crystal & space group & system & functional & remark & lowest optical phonon at the zone centre (negative if imaginary) [cm⁻¹] \\
\hline
intermetallic La2Au6Zn & P-3m1 & - & HISS & - & 45.95 \\
InCoSb (indium cobalt antimonide) & F-43m & - & SevenNet-0 (machine-learned potential) & - & 119.2 \\
MgIrRuFeC & Pmmm & - & DFT-PBEsol & not the ground state & 83.00 \\
intermetallic TaZr4W5 & P4/mmm & - & PET-MAD-S 1.6 (machine-learned potential) & - & 31.04 \\
K2TlPO4 & Imm2 & - & MACE-MPA-0 (machine-learned potential) & - & 37.61 \\
TaW6Ru & P4/mmm & - & SevenNet-0 (machine-learned potential) & - & 49.59 \\
intermetallic KIn6 & Pm-3m & - & PET-OMAD-S (machine-learned potential) & - & -42.60 \\
Co6Ge5Al & Cmmm & - & MACE-MPA-0 (machine-learned potential) & - & 90.81 \\
intermetallic V2NbCu3 & P4/mmm & - & DFT-PBEsol & - & 104.9 \\
Mg3La2O6 (magnesium lanthanum oxide) & R3m & - & SevenNet-l3i5 (machine-learned potential) & - & 50.41 \\
Ni2CuIn & Fm-3m & - & PET-OMat-S (machine-learned potential) & - & 152.7 \\
Ti2PSn & P63/mmc & - & DFT (LDA) & - & 80.07 \\
TaNb5As6 (tantalum niobium arsenide) & Amm2 & - & PET-OMat-S (machine-learned potential) & - & 87.19 \\
intermetallic Ru2AgNiAl4 & P4mm & - & PET-OMat-S (machine-learned potential) & - & 68.42 \\
CaPbTe2 & P4/mmm & - & vdW-DF-cx & - & 36.11 \\
Cs5AuAs2 & R-3m & - & DFT-r2SCAN & - & 28.65 \\
intermetallic Nb8AlCo3Mo4 & Pm-3m & - & MACE-MPA-0 (machine-learned potential) & - & 118.9 \\
Sr2Ca2AsBiO & I4mm & - & SevenNet-0+D3(BJ) (machine-learned potential) & - & 52.93 \\
RhCoInAl & F-43m & - & DFT-r2SCAN & doubtful: the cells may be in different spin or electronic states, so their differences needn't come from the stated change & 180.8 \\
Ga13C2 (gallium carbide) & R-3m & - & PET-OMat-S (machine-learned potential) & - & 54.65 \\
Zn3SeTe2 & I-4m2 & - & DFT-PBEsol & - & 54.11 \\
Be3HgS4 (beryllium mercury sulfide) & P-43m & - & DFT (LDA) & - & 88.99 \\
intermetallic LuCu5 & F-43m & - & PET-MAD-S 1.6 (machine-learned potential) & - & 101.7 \\
HgBr2 (mercuric bromide) & Cmc21 & P = 4.5 GPa & rev-vdW-DF2 & - & 28.82 \\